First-principles data

Ir2InAl (P4/mmm)
functional: DFT-HSE06
D(E) averaged from about 0.2 eV below to about 0.2 eV above E_F: 0.265 states/eV per atom
avg. Fermi velocity v_F: 8.050 10⁵ m/s
G_Hill: 99.22 GPa
Young's modulus (Voigt–Reuss–Hill average): 259.1 GPa
stiffness matrix element C11: 394.2 GPa
stiffness matrix element C12: 108.4 GPa

HfPdCuGa (F-43m)
functional: HISS
D(E) averaged from about 0.2 eV below to about 0.2 eV above E_F: 0.234 states/eV per atom
avg. Fermi velocity v_F: 6.663 10⁵ m/s